* ZnSiS₃ (R3̄): r2SCAN+D3(BJ)-ATM electron effective mass 0.52 mₑ
* PdV₅ (P4/mmm): DFT-PBEsol cell volume per atom 13.2 Å³/atom
* Fe2Si (P-3m1): PET-OMat-S (machine-learned potential) ΔHf -0.38 eV per atom; vs measured: Fe2Si (phase not stated): formation enthalpy = -77.9 kJ/mol
* ordered In₀.₅Al₀.₅P₀.₂₅Sb₀.₇₅ (R3m), at the lattice parameters of In₂Ga₂PSb₃: DFT-r2SCAN min. optical phonon freq. at Γ (imag. as negative) 32.62 cm⁻¹
* Zn₄HfAl (P6/mmm): PET-OMAD-S (machine-learned potential) min. optical phonon freq. at Γ (imag. as negative) 79.68 cm⁻¹
* NbHf₂Sb (P4/mmm): MS1 density of electronic states g(E) within roughly 0.2 eV on either side of the Fermi level 0.619 states/eV per atom, mean Fermi speed 4.384 10⁵ m/s
* Al₃Co₂ (I4/mmm): DFT-PBEsol cell volume per atom 12.1 Å³/atom
* ordered La₃As₁.₅P₀.₅ (Cm), uniaxial [100] strain of +0.5%: DFT-PBEsol (remark: without LO-TO splitting) highest phonon wavenumber at q = 0 (without LO–TO splitting) 252 cm⁻¹
* MgCuZnCdSe4 (I-4), at 6 GPa: DFT (LDA) cell volume per atom 21.7 Å³/atom
* In2B2N3As (Pmm2): BEEF-vdW ΔHf 0.17 eV per atom
* potassium hexafluoroarsenate(V) (R3̄): RPA@r2SCAN ΔHf -2.62 eV per atom
* ordered CsK₀.₅Rb₀.₅AuP (Pm): GW (G0W0@r2SCAN) calculated band-gap energy 1.71 eV